Simulation summary

| Crystal | Space group | Case | Theory | Remark | Result |
|---|---|---|---|---|---|
| AlGaIrCa | R3m | (11-20)-oriented surface, 12.8 Å thin film | LDA | - | density of states N(E) averaged over approximately EF ± 0.2 eV 0.469 states/eV per atom |
| AuAsTe4 | C2/m | neutral gold self-interstitial (Au(i)), 36-site supercell | r²SCAN | - | density of states N(E) averaged over approximately EF ± 0.4 eV 0.484 states/eV per atom |
| MgBaSiS4 | P2_1/m | antimony at the magnesium position (SbMg), on 1 of 4 sublattice sites | TASK | - | net magnetic moment of the simulation cell (spin only) 1 μB; largest single-site spin moment (m_max) 0.401 μB |
| Zr4CuC2N | R-3m | neutral C-on-N antisite, 32-atom cell, from the pure elements | optPBE-vdW | doubtful: it includes the strain energy of another functional's geometry | formation enthalpy 1.72 eV |
| LaAsS | Pnma | (010)-oriented surface, 7.9 Å thin film | HSE06 | - | E_vac − E_VBM 4.62 eV |
| Nb4Ba3KO12 | P4/mmm | - | r²SCAN | - | lattice constant a 5.763 angstrom; cell length c 8.152 angstrom |
| Na3BaCa2Sb2Bi | Amm2 | - | PBEsol | - | calculated band gap 0.74 eV |
| ordered Zr0.5Ti0.5Pd3 | P6_3/mmc | - | HISS | - | calculated band gap 0.00 eV |
| ScRbS2 | - | thin film exposing the (11-20) face, thickness ~10 Å, Cs replacing the outermost Rb atoms | HSE06 | - | calculated band gap 2.75 eV |
| CdInBr3 | Pnma | (001)-oriented surface, 15.1 Å thin film | WC | - | electron affinity (EA) 3.71 eV |
| rhombohedral Bi2Te3 | - | two-dimensional crystal, N = 3 layers | rev-vdW-DF2 | - | electron effective mass m* 0.08 mₑ |
| AuMoV2 | P4/mmm | (110)-oriented surface, 6.6 Å thin film | HISS | - | density of states N(E) averaged over approximately EF ± 0.2 eV 0.660 states/eV per atom |
| In8ZnAg3 | - | thin film exposing the (111) face, slab thickness of about 11 Å | r²SCAN | doubtful | density of states N(E) averaged over approximately EF ± 0.2 eV 0.394 states/eV per atom |
| NiNbSi | Pnma | - | PBEsol | - | formation energy -0.80 eV atom⁻¹ |
| CdKRbO2 | I4mm | (110)-oriented surface, 5.6 Å thin film | r²SCAN | - | E_vac − E_VBM 3.95 eV |
| SnPbGe10S2Se10 | Cm | - | PBEsol | doubtful: it relaxed to a cell whose proportions differ from the given one's by over 8% | calculated band gap 0.00 eV |
| Ti2Ge | I4/mmm | - | PBEsol | - | formation energy -0.66 eV atom⁻¹ |
| CaBi2O4 | C2/m | (110) surface, 13.3 Å film | vdW-DF-C09 | - | calculated band gap 1.72 eV |
| Mo2SnS6 | P3m1 | neutral Sn-on-S antisite (site 4 of 6), 36-atom cell | r²SCAN+rVV10 | - | average displacement of first-nearest-neighbor atoms away from the defect site 0.040 angstrom; maximum change in position of a host atom 0.077 angstrom |
| IrZr3N | Cmcm | neutral boron at an interstitial site (B(i)), 30-site supercell | PBEsol | - | density of states N(E) averaged over approximately EF ± 0.4 eV 0.622 states/eV per atom |
| Sn2Ni4YLa | P-6m2 | iron at the nickel position (FeNi) (next to 1 La, 4 Ni, 3 Sn and 3 Y), on 1 of 16 sublattice sites | PBEsol | doubtful | largest single-site spin moment (m_max) 0.678 μB |
| SrGeP2O8 | C2/m | Ga substituting for Ge, 1 in 4 | r²SCAN | - | substitution energy 1.26 eV |
| Y5Ge3C | P6_3/mcm | tin at the germanium position (SnGe), 16.7% Sn-doped | r²SCAN+D3(BJ)-ATM | - | density of states N(E) averaged over approximately EF ± 0.4 eV 0.448 states/eV per atom |
| Al2NiNb | P4/mmm | cadmium at the aluminum position (CdAl), on 1 of 16 sublattice sites | PBEsol | - | substitution energy 1.33 eV |
| 1T-SiTe2 | P-3m1 | rhenium at the silicon position (ReSi), 25% Re-doped | r²SCAN+rVV10 | - | density of states N(E) averaged over approximately EF ± 0.4 eV 0.615 states/eV per atom |
| Ti7As2S2 | Imm2 | - | HSE12s | - | density of states N(E) averaged over approximately EF ± 0.4 eV 0.483 states/eV per atom |
| delafossite AgAlO2 | R-3m | H substituting for O, 1 in 14 | PBEsol | - | substitution energy 4.67 eV |
| Co7Hf4Ge6 | Im-3m | nickel at the cobalt position (NiCo) (6-fold site), 14.3% Ni-doped | r²SCAN | - | density of states N(E) averaged over approximately EF ± 0.4 eV 0.548 states/eV per atom |
| TaTe2Br2 | C2/m | arsenic at the tellurium position (AsTe) (4-fold site), on 1 of 16 sublattice sites | r²SCAN+D3(BJ) | - | substitution energy -0.04 eV |
| Al9NbTi2 | Immm | (001)-oriented surface, 17.2 Å thin film | r²SCAN+rVV10+SOC | - | density of states N(E) averaged over approximately EF ± 0.2 eV 0.446 states/eV per atom |
| NbInO3 | R-3 | - | r²SCAN+rVV10 | - | volume per atom 16.8 Å3/atom |
| Hg5S2Se2Te | I-4m2 | - | Stillinger-Weber (force field) | - | volume per atom 27.9 Å3/atom |